LAK on r²SCAN geometries gives an O atom (bonded to 2 In and 1 Ga; 2.75 Å from the defect) at interstitial H (charge -1; as H on metal; nearest metals In at 1.8 Å, Ga at 2.7 Å, Zn at 2.9 Å, Ga at 2.9 Å and In at 2.9 Å) in amorphous InGaZnO4 (cooled at 3 K/ps) (remark: such values missed their lab check; a learned potential made the glass; usually not the lowest form at this charge; includes a lasting rearrangement of the glass) a C_Q (e²qQ/h) of ¹⁷O of 4.27 MHz.